Relaxed structures from a DFT study of a C vacancy near the interface of SiO2 on the polar faces of 4H-SiC (model 3)

They can include metastable forms and reference structures, such as a clean host or a free molecule. Learned potentials proposed many of the starting structures, and made any amorphous part.

A periodic cell (C181H16O124Si238, charge +1, net moment 1 μB), relaxed in HSE06:
559
Lattice="10.6704 11.089 0 -11.524 11.089 0 -0.2774 0.1456 26.3739" pbc="T T T"
C 4.104 4.48 0.624
C -7.805 7.521 0.58
C 3.288 7.461 0.591
C -5.531 9.781 0.615
C 3.71 15.603 0.594
C -0.977 3.02 0.741
C -4.765 6.756 0.737
C 5.524 9.616 0.686
C 7.604 11.867 0.689
C -6.565 12.63 0.71
C 4.613 12.614 0.702
C -1.429 14.013 0.739
C -4.39 14.757 0.665
C 6.717 14.869 0.664
C 0.725 16.291 0.742
C 0.032 0.05 0.758
C 1.933 2.186 0.771
C 1.152 5.217 0.761
C -1.799 5.995 0.805
C 6.317 6.669 0.771
C 0.353 8.164 0.806
C -2.563 9.049 0.812
C 8.52 8.96 0.813
C -8.696 10.414 0.836
C 2.444 10.401 0.822
C -0.323 11.119 0.755
C 1.551 13.274 0.753
C -2.227 17.016 0.786
C -0.092 19.248 0.796
Si 3.305 13.852 1.236
Si -2.249 4.262 1.327
Si 2.862 5.733 1.284
Si 5.022 7.914 1.315
Si -6.044 8.015 1.26
Si -6.926 10.906 1.286
Si 4.211 10.876 1.279
Si -1.71 12.241 1.346
Si 9.342 12.355 1.286
Si 6.318 13.124 1.312
Si -7.847 13.847 1.27
Si 0.292 14.557 1.343
Si -2.682 15.282 1.321
Si -5.682 16.028 1.311
Si 5.437 16.102 1.287
Si 2.447 16.841 1.256
Si -3.49 18.267 1.346
Si 0.712 3.5 1.357
Si -0.098 6.457 1.385
Si -3.059 7.256 1.357
Si 2.05 8.651 1.373
Si -0.837 9.443 1.426
Si 7.186 10.166 1.376
Si -3.829 10.417 1.353
Si -4.864 13.038 1.357
Si -0.533 17.528 1.37
Si 1.6 19.753 1.378
Si -1.292 20.525 1.413
Si -9.909 11.634 1.635
Si 1.247 11.629 1.629
C 0.745 3.502 3.244
C -2.24 4.248 3.218
C 2.888 5.729 3.188
C -3.072 7.236 3.233
C 5.017 7.933 3.204
C -6.07 7.978 3.163
C -3.907 10.203 3.228
C 7.174 10.157 3.243
C -6.924 10.897 3.198
C 4.182 10.887 3.193
C -1.773 12.363 3.244
C 9.305 12.367 3.205
C -4.804 13.113 3.233
C 6.308 13.119 3.197
C -7.807 13.852 3.185
C 3.308 13.859 3.159
C 0.326 14.587 3.229
C -2.669 15.314 3.211
C -5.661 16.056 3.195
C 5.443 16.088 3.177
C 2.467 16.832 3.164
C -0.521 17.543 3.25
C -3.501 18.296 3.229
C -0.09 6.464 3.262
C 2.054 8.668 3.259
C -0.903 9.434 3.296
C 1.617 19.759 3.26
C -1.343 20.512 3.286
C -9.909 11.632 3.421
C 1.206 11.635 3.416
Si 2.455 4.004 3.843
Si -3.514 5.491 3.833
Si -6.5 6.24 3.805
Si 4.588 6.21 3.836
Si 6.731 8.427 3.85
Si -4.36 8.463 3.826
Si 5.885 11.39 3.844
Si -3.08 13.594 3.848
Si 8.018 13.606 3.837
Si -6.093 14.346 3.838
Si 5.02 14.36 3.81
Si 2.042 15.1 3.819
Si -3.944 16.556 3.836
Si 0.311 1.795 3.915
Si -0.53 4.742 3.869
Si 1.618 6.948 3.877
Si -1.361 7.705 3.886
Si -7.349 9.179 3.853
Si 3.755 9.169 3.862
Si -2.202 10.655 3.897
Si 8.885 10.653 3.875
Si -5.219 11.39 3.862
Si -8.181 12.139 3.895
Si 2.937 12.143 3.885
Si -0.094 12.887 3.921
Si -0.956 15.821 3.858
Si 1.188 18.036 3.865
Si -1.794 18.782 3.879
Si 0.343 20.975 3.949
Si 0.785 9.888 3.952
C 2.464 4.003 5.74
C -3.513 5.485 5.727
C -6.502 6.231 5.707
C 4.593 6.215 5.729
C -4.368 8.442 5.726
C 6.728 8.427 5.74
C -7.353 9.178 5.747
C -5.219 11.384 5.748
C 5.883 11.387 5.735
C -3.082 13.6 5.74
C 8.016 13.607 5.733
C -6.081 14.347 5.731
C 5.024 14.355 5.709
C 2.044 15.096 5.722
C -0.947 15.827 5.75
C -3.942 16.562 5.73
C 0.324 1.79 5.79
C -0.52 4.745 5.758
C 1.62 6.955 5.766
C -1.368 7.701 5.771
C 3.749 9.176 5.755
C 0.773 9.905 5.822
C -2.218 10.648 5.778
C 8.875 10.649 5.764
C -8.191 12.136 5.777
C 2.916 12.139 5.768
C -0.091 12.88 5.794
C 1.189 18.043 5.755
C -1.799 18.784 5.766
C 0.338 20.991 5.819
Si 6.303 13.117 6.343
Si 5.446 16.083 6.337
Si 0.76 3.517 6.389
Si -2.229 4.25 6.354
Si 2.893 5.723 6.378
Si -0.088 6.469 6.39
Si -3.083 7.21 6.359
Si -6.074 7.945 6.359
Si 5.022 7.936 6.37
Si 2.052 8.672 6.412
Si -0.942 9.417 6.418
Si 7.163 10.15 6.367
Si -3.933 10.152 6.374
Si -6.921 10.895 6.385
Si 4.183 10.897 6.38
Si -9.91 11.643 6.406
Si 1.199 11.645 6.407
Si -1.8 12.376 6.388
Si 9.29 12.376 6.383
Si -4.797 13.112 6.354
Si -7.781 13.864 6.375
Si 3.325 13.87 6.361
Si 0.342 14.608 6.383
Si -2.654 15.332 6.356
Si -5.653 16.073 6.352
Si 2.471 16.817 6.362
Si -0.516 17.554 6.383
Si -3.51 18.288 6.365
Si 1.62 19.76 6.405
Si -1.376 20.504 6.411
C -2.221 4.252 8.233
C -3.077 7.209 8.243
C -6.08 7.938 8.249
C -4.797 13.109 8.233
C 6.299 13.111 8.224
C 3.314 13.866 8.242
C -2.645 15.338 8.235
C -5.655 16.076 8.235
C 5.441 16.08 8.223
C -3.504 18.292 8.246
C 0.766 3.516 8.274
C 2.889 5.726 8.266
C -0.083 6.479 8.277
C 5.016 7.934 8.256
C -9.055 8.677 8.292
C 2.044 8.677 8.299
C -0.942 9.422 8.305
C -3.933 10.142 8.258
C 7.163 10.141 8.252
C -6.93 10.893 8.264
C 4.171 10.893 8.26
C -9.914 11.645 8.297
C 1.189 11.646 8.298
C -1.799 12.372 8.259
C 9.294 12.371 8.255
C -7.787 13.862 8.253
C 0.344 14.607 8.27
C 2.465 16.817 8.254
C -0.51 17.566 8.271
C -1.374 20.509 8.299
Si -3.937 3.757 8.825
Si -4.361 14.843 8.832
Si -0.104 0.059 8.927
Si 2.045 2.284 8.919
Si -0.947 3.005 8.87
Si 4.158 4.49 8.887
Si 1.186 5.241 8.911
Si -1.792 5.983 8.873
Si -4.782 6.716 8.857
Si 6.315 6.713 8.864
Si 3.314 7.439 8.921
Si 0.338 8.198 8.946
Si -2.646 8.918 8.918
Si -5.646 9.66 8.88
Si 5.452 9.658 8.88
Si -8.635 10.403 8.914
Si 2.467 10.404 8.915
Si -0.525 11.149 8.93
Si -3.508 11.873 8.86
Si 7.586 11.873 8.855
Si -6.516 12.626 8.87
Si 4.583 12.628 8.864
Si 1.623 13.375 8.914
Si -1.369 14.095 8.871
Si 3.733 15.582 8.877
Si 0.762 16.332 8.905
Si -2.217 17.07 8.875
Si 2.888 18.53 8.913
Si -0.091 19.286 8.94
Si -3.075 20.005 8.915
C -0.945 2.994 10.747
C -3.932 3.757 10.687
C -4.775 6.719 10.734
C -3.515 11.86 10.73
C 7.58 11.859 10.726
C 4.571 12.626 10.746
C -1.369 14.084 10.748
C -4.357 14.845 10.693
C -5.201 17.806 10.739
C -0.111 0.067 10.835
C 4.148 4.491 10.778
C 1.18 5.245 10.808
C -1.774 5.987 10.757
C 3.303 7.435 10.828
C -2.637 8.907 10.829
C -5.649 9.653 10.764
C 5.447 9.651 10.763
C -8.639 10.408 10.806
C 2.462 10.409 10.808
C -0.535 11.158 10.838
C -6.526 12.625 10.752
C -9.475 13.38 10.824
C 1.625 13.382 10.821
C 3.722 15.581 10.77
C 0.754 16.335 10.803
C -2.2 17.074 10.758
C 2.877 18.525 10.822
C -3.064 19.995 10.826
C 0.342 8.214 10.864
C -0.086 19.3 10.859
Si -2.214 4.25 11.296
Si -5.219 4.989 11.291
Si -4.798 13.112 11.273
Si 6.299 13.113 11.269
Si -2.638 15.339 11.299
Si -5.646 16.077 11.296
Si 0.741 3.519 11.404
Si -3.07 7.161 11.426
Si -6.069 7.922 11.378
Si 5.028 7.92 11.382
Si -3.938 10.141 11.379
Si 7.159 10.14 11.378
Si -6.923 10.894 11.384
Si 4.178 10.894 11.384
Si -9.915 11.651 11.431
Si 1.186 11.653 11.431
Si -1.852 12.386 11.42
Si 9.242 12.384 11.419
Si 0.318 14.61 11.402
Si -3.496 18.249 11.426
Si 2.875 5.705 11.47
Si -0.083 6.482 11.457
Si -9.043 8.699 11.484
Si 2.055 8.7 11.488
Si -0.944 9.442 11.51
Si -7.76 13.87 11.464
Si 3.34 13.872 11.459
Si 2.449 16.796 11.463
Si -0.509 17.569 11.455
Si -1.371 20.529 11.505
C -2.187 4.262 13.116
C -5.239 4.995 13.105
C -4.805 13.091 13.082
C 6.292 13.091 13.078
C -2.612 15.35 13.12
C -5.666 16.083 13.11
C 0.711 3.527 13.283
C -6.065 7.888 13.251
C 5.032 7.885 13.255
C -3.953 10.117 13.256
C 7.145 10.113 13.252
C -6.904 10.889 13.268
C 4.199 10.889 13.268
C -9.915 11.686 13.314
C 1.186 11.686 13.313
C -1.909 12.4 13.347
C 9.185 12.397 13.344
C 0.287 14.616 13.283
C -3.493 18.199 13.35
C 2.865 5.684 13.429
C -0.06 6.497 13.375
C -3.067 7.112 13.351
C -9.013 8.73 13.42
C 2.087 8.73 13.422
C -7.725 13.877 13.445
C 3.375 13.878 13.439
C 2.438 16.774 13.422
C -0.487 17.582 13.376
C -0.94 9.47 13.472
C -1.366 20.555 13.464
Si 0.24 1.804 13.829
Si -2.813 2.663 13.841
Si -4.353 8.357 13.827
Si 6.745 8.355 13.828
Si -5.198 11.429 13.759
Si 5.906 11.429 13.764
Si -0.182 12.893 13.829
Si -3.239 13.752 13.843
Si 4.206 17.236 13.841
Si -0.583 4.769 13.875
Si -3.559 5.271 13.86
Si 4.634 6.143 13.851
Si -7.238 9.166 13.95
Si -8.162 12.119 13.91
Si 2.941 12.119 13.908
Si -5.872 14.397 13.873
Si 5.227 14.398 13.869
Si -1.008 15.855 13.88
Si -3.985 16.36 13.861
Si 2.39 3.922 14.03
Si 1.651 7.006 14.028
Si -1.381 7.691 14.002
Si 3.862 9.167 13.952
Si -2.316 10.672 13.989
Si 8.782 10.666 13.985
Si 1.969 15.011 14.024
Si 1.223 18.094 14.025
Si -1.808 18.779 14.001
Si -10.291 10.001 14.053
Si 0.811 10.002 14.056
C -3.932 3.739 15.082
C -4.358 14.827 15.086
O 0.094 1.877 15.441
O -5.08 11.651 15.379
O 6.044 11.655 15.38
O -0.325 12.966 15.442
O -0.894 4.84 15.506
O 4.849 5.928 15.464
O -6.258 5.952 15.454
H -1.404 7.661 15.485
O 6.713 8.243 15.453
O -4.383 8.259 15.454
O -8.105 11.929 15.535
O 3.001 11.929 15.531
O -1.318 15.913 15.516
H -1.828 18.749 15.483
O -6.865 9.139 15.583
O 4.238 9.141 15.584
O -2.641 10.7 15.63
O 8.469 10.672 15.62
O 2.05 3.647 15.663
O 1.762 7.211 15.668
O -10.096 10.255 15.701
O 1.012 10.253 15.702
O 1.635 14.734 15.658
O 1.328 18.3 15.665
H -3.93 3.732 16.166
H -4.356 14.828 16.17
Si -3.999 11.093 16.433
Si 7.125 11.094 16.441
Si 1.01 2.663 16.503
Si -5.544 8.733 16.471
Si 5.56 8.738 16.473
Si 0.607 13.741 16.499
Si -9.145 11.268 16.578
Si 1.972 11.258 16.579
Si 4.264 17.135 17.045
Si -0.593 4.894 17.089
Si 4.693 6.05 17.054
Si -1.005 15.956 17.097
Si 1.846 6.773 17.221
Si 1.414 17.86 17.217
O -4.803 9.944 17.266
O 6.309 9.941 17.258
O 1.288 12.542 17.32
O -9.822 12.553 17.324
O 0.003 3.445 17.498
O 0.571 5.891 17.493
O 3.163 5.895 17.482
O -5.878 7.521 17.488
O 5.221 7.524 17.486
O -3.66 12.273 17.483
O 7.512 12.256 17.476
O -0.394 14.515 17.507
O 0.14 16.976 17.492
O 2.733 16.99 17.479
O -8.417 10.534 17.812
O 2.697 10.528 17.812
O -6.057 15.938 17.801
O 5.036 15.922 17.752
O -1.783 5.497 18.016
O -2.188 16.496 18.07
O 1.807 7.853 18.426
O 1.366 18.936 18.429
Si -4.002 12.75 18.949
Si 7.17 12.745 18.952
O -4.555 14.248 19.043
O 6.559 14.237 18.955
Si -5.862 15.2 19.212
Si 5.253 15.16 19.154
Si -1.488 6.271 19.435
O -0.609 7.651 19.437
Si -8.569 10.508 19.415
Si 2.548 10.532 19.421
Si -1.941 17.3 19.477
O -1.031 18.656 19.466
O 3.993 14.249 19.602
O -7.106 14.256 19.649
Si 0.893 8.214 19.724
O -5.035 11.755 19.726
O 6.113 11.753 19.688
Si 0.45 19.279 19.73
O -9.982 9.806 19.841
O 1.128 9.827 19.84
O -2.654 12.623 19.845
O 8.547 12.754 19.804
O -7.298 9.608 19.916
O 3.8 9.631 19.93
O -3.405 17.759 19.949
O -2.943 6.667 20.004
O -8.49 12.001 20.074
O 2.585 12.027 20.062
O -5.152 5.195 20.281
O -0.694 5.181 20.35
O -5.586 16.304 20.35
O -5.239 7.837 20.506
O 5.848 7.879 20.49
O -1.258 16.208 20.49
Si 3.384 13.264 20.744
Si -4.351 6.503 20.761
Si -7.765 13.274 20.76
Si -4.788 17.654 20.759
Si -6.371 8.866 21.009
Si 4.754 8.944 21.035
O 1.35 7.628 21.179
O 0.897 18.714 21.191
Si -5.407 11.62 21.271
Si 5.837 11.693 21.293
Si -2.448 12.649 21.407
Si 8.583 12.845 21.41
O 4.569 12.626 21.642
O -5.573 10.109 21.74
O 5.566 10.163 21.746
O -6.563 12.633 21.686
O 2.463 14.137 21.743
Si -0.782 4.547 21.828
O -8.675 14.126 21.764
O -1.757 3.264 21.852
O -1.499 11.485 21.925
O -2.046 14.078 21.923
Si -1.219 15.487 21.926
O -7.315 8.089 22.034
O 3.807 8.114 22.036
O 9.676 11.843 22.037
O 7.141 12.355 21.987
O 2.767 5.682 22.091
O 2.299 16.782 22.11
O -4.041 12.234 22.171
O -4.046 6.281 22.339
Si 2.464 7.265 22.298
O -4.41 17.489 22.325
Si 1.997 18.357 22.32
O 0.641 4.165 22.462
O 0.243 15.201 22.502
Si 2.24 4.257 22.639
Si 1.856 15.325 22.644
O -1.466 5.676 22.75
O -2.032 16.369 22.97
O -2.086 9.363 23.298
O 8.723 9.723 23.279
Si -2.906 5.903 23.41
Si -1.537 10.867 23.421
Si 9.483 11.141 23.471
Si -3.351 17.111 23.467
O 2.045 7.561 23.872
Si -4.149 12.206 23.942
O 1.58 18.727 23.873
O -11.24 11.079 24.128
O -0.133 11.139 24.122
O 2.656 4.17 24.213
O 2.313 15.269 24.208
O -2.754 18.416 24.178
O -2.683 11.67 24.265
O -3.227 4.676 24.377
O -2.736 7.133 24.422
O -4.573 8.951 24.437
O -5.403 11.336 24.422
O -4.183 13.695 24.426
Si -3.421 19.845 24.416
Si -2.993 8.689 24.468
O 8.586 12.006 24.491
O 6.509 8.537 24.562
O 4.895 15.337 24.589
O -4.049 16.249 24.619
O 4.017 9.027 24.689
O -7.112 9.141 24.665
O 6.021 10.999 24.667
O 6.505 13.421 24.715
O -6.338 15.007 24.663
O 3.63 17.529 24.745
O 4.095 6.321 24.763
Si 3.878 4.749 25.132
Si 3.205 7.666 25.058
Si -7.925 7.774 25.052
Si -5.741 9.848 25.131
Si 3.505 15.947 25.104
Si 5.43 9.596 25.214
Si 7.14 12.051 25.218
Si 6.331 14.928 25.184
Si -4.818 14.971 25.201
Si -10.708 11.496 25.585
Si 0.437 11.504 25.589
O 1.361 1.974 25.743
O 0.962 13.072 25.724
O -2.418 9.333 25.811
O 8.576 9.407 25.806
O -9.359 10.56 25.8
O 1.775 10.561 25.782
H -1.211 3.188 26.018
H 0.819 5.355 26.038
H -5.005 6.893 26.016
H 4.348 12.744 25.978
H -6.813 12.767 25.989
H -1.673 14.171 26.016
H 0.388 16.435 26.019
H -2.038 6.148 26.091
H 6.058 6.821 26.052
H 0.066 8.324 26.085
H -2.463 17.195 26.072
H -0.37 19.411 26.073
